## surface reaction Al(CH<sub>3</sub>)<sub>2</sub>* + TiBr<sub>4</sub>* → Al(CH<sub>3</sub>)<sub>2</sub>Br* + TiBr<sub>3</sub>* on the Al-terminated γ-TiAl(110) surface
harmonic transition-state theory on r2SCAN+rVV10//rev-vdW-DF2 results
remark: the same calculation in rev-vdW-DF2 missed its lab check on barriers; the energy of spin polarization is rev-vdW-DF2's; the slab's lower magnetic state isn't used
300 °C reverse rate constant per site at unit coverages, log10(k/s⁻¹): 11.4

## a-HfO<sub>2</sub> (6.7 OH/nm²), inhibitor layer of hexanethiol (bound by HexSH + OH* → C6H13S* + H2O), 1.19 nm² supercell
r2SCAN+rVV10 results
remark: this method missed its lab check on layers' densities and losses; one patch of a glass that a learned potential made; the full layer is unfavourable at 200 °C and 100 Pa
saturation coverage, until sites run out or further molecules gain over 0.8 eV less than the first: 4.2 molecules per nm²